Computed values

h-holmium manganite; r2SCAN+U (remark: 4f levels left out; 4f moments left out); pressure derivative of the band gap: 10.6 meV/GPa; calculated change in band gap per unit volumetric strain: -1.80 eV; calculated dE_g^dir/d ln V: -1.80 eV; d(log moment)/d(log volume): 0.30; bulk modulus −V(∂P/∂V): 169 GPa
Fe5NiAl6 [Cmmm]; r2SCAN; bulk modulus: 138 GPa
Y3Ni2Ga7 [Cmmm]; r2SCAN; ⟨q_Bader⟩(Y): 1.64 e; ⟨q_Bader⟩(Ni): -0.85 e; ⟨q_Bader⟩(Ga): -0.46 e
Sr4PtAu [P4/mmm]; r2SCAN; ⟨q_Bader⟩(Sr): 1.20 e; ⟨q_Bader⟩(Pt): -2.49 e; ⟨q_Bader⟩(Au): -2.31 e
Y3Zn2Al [P-3m1]; r2SCAN; EFG tensor eigenvalue Vzz for Al: -0.08 ×10²¹ V/m²; ηQ(Al): 0.00; magnitude of CQ(Al): 0.287 MHz; highest NQR transition frequency for Al: 0.086 MHz
In2Zr3OF12 [R-3m]; r2SCAN; O 2p PDOS per atom integrated over occupied states: 4.9; DOS-weighted average of E − E_VBM over occupied O 2p states: -3.58 eV; F 2p PDOS per atom integrated over occupied states: 5.6; DOS-weighted average of E − E_VBM over occupied F 2p states: -4.85 eV
ZrAg5 [C2/m]; r2SCAN; bulk modulus: 106 GPa
Y8GaGe5 [I-4]; r2SCAN; density of states at the Fermi level: 0.52 per eV per atom